DFT results

Crystal & Case & Functional & Remark & Result \\
\hline
Mo((CH3)3CN)2(N(CH3)2)2 adsorbed on Mo/N-terminated β-Mo2N(001) & - & rev-vdW-DF2 & - & shortest Mo_ads–Mo_surf distance 2.77 angstrom; d(N_ads–Mo_surf), shortest 2.03 angstrom; longest intra-adsorbate C-C bond length 1.55 angstrom; length of the longest Mo-N bond within the adsorbed species 2.23 angstrom; length of the longest C-N bond within the adsorbed species 1.49 angstrom \\
MoOCl$_4$ on Mo(110) with 7.1 preadsorbed CH$_3$ per nm² & A = 1.12 nm² & rev-vdW-DF2 & the layer rearranges into a higher form than its reference, and a lower one may exist & shortest Mo_ads–Mo_surf distance 2.57 angstrom; d(Cl_ads–Mo_surf), shortest 2.56 angstrom; d(O_ads–Mo_surf), shortest 2.03 angstrom; length of the longest Mo-Cl bond within the adsorbed species 2.49 angstrom; Mo–O bond length in the adsorbate 2.17 angstrom \\
MoBr4 adsorbed on Si-terminated Mo3Si(110) & - & rev-vdW-DF2 & - & shortest Mo_ads–Mo_surf distance 2.40 angstrom; d(Mo_ads–Si_surf), shortest 2.55 angstrom; d(Br_ads–Mo_surf), shortest 2.73 angstrom; d(Br_ads–Si_surf), shortest 2.53 angstrom; length of the longest Mo-Br bond within the adsorbed species 2.67 angstrom \\